Computed values

Within PBEsol+DMFT, MnZrSr2O6 (Fm-3m) (remark: not the ground state) is found to have a maximum dynamically screened moment of a d shell in the paramagnetic state of 2.937 μB and a max. d-shell μ_inst of 3.140 μB.
When SnZnCu2Se4 (tetragonal, I-4) is measured, the band gap is 1.0 eV. stannite SnZnCu2Se4 was studied in LAK, where its calculated largest gap near EF equals 0.322 eV and its calculated energy separation between the highest filled and lowest empty states equals 0.199 eV.
Neutral V(O) (next to 1 Fe and 1 Mn) in FeMnSr2O6 (P4/mmm) (40-site supercell) was studied in OFR2, where its DOS within ~0.4 eV of EF equals 0.202 states/eV per atom, its DOS spin polarization near EF equals -9.47 %, its total magnetization of the cell equals 28.3 μB and its maximum local spin moment equals 3.290 μB.
Within GGA-PBEsol, Fe2Sn13 (P-1) is found to have a lattice parameter along the a axis of 6.869 Å, a unit-cell edge length b of 6.963 Å, a c of 8.527 Å, a density ρ of 7.356 g cm⁻³, a mean nearest-neighbour (NN) spacing of 2.603 Å and a smallest interatomic separation of 2.431 Å.
Within r²SCAN+D3(BJ)-ATM, CsSbF4 (C2) is found to have a formation energy from the elements of -2.74 eV/atom.
Neutral Au(Cu) (site 1 of 5) in Bi3Sn3Cu5Au (P3m1) (relative to the pure elements, supercell of 36 atoms) was studied in MACE-MPA-0 (machine-learned potential), where its E_form equals -0.37 eV.
Within optB88-vdW, neutral V(C) (site 2 of 2) in Hf7C3 (R-3m) (supercell of 30 atoms, under hafnium-rich conditions) (remark: doubtful: it includes the strain energy of another functional's geometry) is found to have an E_form of 0.49 eV.
Within GGA-PBEsol, AlTaN2 (P3m1) is found to have a lattice parameter along the a axis of 3.115 Å, a c of 5.605 Å, a density ρ of 8.317 g cm⁻³, a mean nearest-neighbour (NN) spacing of 1.940 Å and a smallest interatomic separation of 1.888 Å.
Within PET-OMat-S (machine-learned potential), Ti3Ir2Pd (P4/mmm) is found to have a C44 of 68.75 GPa, a νH of 0.353, an aggregate compressional wave velocity VP of 4.859 km/s, a transverse acoustic velocity vT in polycrystalline form of 2.317 km/s and a Debye temperature ΘD from the average sound velocity of 312.4 K.
Neutral Se(W) (site 2 of 3) in W3TaS5Se3 (Cm) (24-site supercell) was studied in r²SCAN+SOC, where its DOS within ~0.4 eV of EF equals 0.166 states/eV per atom.
Within vdW-DF2, a (100) slab of Fe7Mn (I4/mmm) (5.9-Å-thick slab) (remark: doubtful) is found to have a work function Φ of 4.73 eV.
Rb4KNaAs2 (P-6m2) was studied in HSE, where its lattice parameter along the a axis equals 5.694 Å, its c equals 11.04 Å, its density ρ equals 2.967 g cm⁻³, its mean nearest-neighbour (NN) spacing equals 3.465 Å and its mean interatomic distance between rubidium and its 11 nearest neighbouring atoms equals 3.750 Å.